- WReSSe₃, 2D sheet: GGA-PBE (remark: doubtful) E_vac − EF 4.1 eV